Computed values

Task: estimate the r²SCAN+rVV10 result for the etch step (*O)SiF3 + HCl(g) → *OH + SiClF3(g) (HCl breaking the last Si-O back bond; once the site has reacted with 2 HF) on a-SiO2, surface OH number density = 4.1 per nm² (initial Si site coordination: 3 F at 1.56/1.57/1.57 Å + 1 O at 1.60 Å, A_cell = 1.45 nm²) (remark: this method missed its lab check on barriers; one patch of a glass that a learned potential made; one site of one small amorphous model; the surface is metastable, as it has a lower form).
Answer: activation barrier relative to the adsorbed state 1.31 eV, TS energy relative to separated reactants 0.90 eV and transition-state energy relative to the adsorbed products 0.80 eV